- a-InGaZnO$_{4}$ model prepared by cooling at 3 K/ps, In atom (bonded to 6 O; to 5 O without the defect; 2.55 Å from the defect) at interstitial H (charge -1; as a hydroxyl; nearest metals Zn at 2.3 Å, Zn at 2.5 Å, In at 2.6 Å, In at 2.6 Å and Ga at 3.0 Å): HSE06 on r2SCAN geometries (remark: such values missed their lab check, which had only other elements; a learned potential made the glass; it may ionize in a larger cell; metals trap two of the electrons, and in HSE06 such forms are almost never as stable as charge +1) quadrupole coupling C_Q of ¹¹⁵In -188 MHz